Computed values

Compound; System; Functional; Remark; Transition-state Bader charge of the reacting nitrogen atom [e]; Transition-state Bader charge of the reacting hydrogen atom [e]; Transition-state Bader charge of the reacting germanium atom [e]; Transition-state Bader charge of the reacting fluorine atom [e]
β-Si3N4(0001) with 6.0 NH2 and 6.0 NH per nm²; reaction N-H* + GeF4 → N-GeF3* + HF (first ligand exchange), 1.50 nm² cell; r2SCAN+rVV10; charges from the smooth valence density; -1.70; 0.62; 2.54; -0.77